We ran r²SCAN on CaGa2O4 [P21/m] and found that its energy above the lowest-energy combination of other phases is 15 meV/atom.
When CaZr4As5 [R-3m] is calculated with r²SCAN, the magnetic moment per atom is 0.00 μB/atom.